DFT results

Formula  Space group  Case  Functional  γ_surf [J/m²]
CdAl2SiSb4  I-42m  (116) surface  r2SCAN+rVV10  0.76
orthorhombic Pt2Zn (210) surface  #62  -  r²SCAN  1.53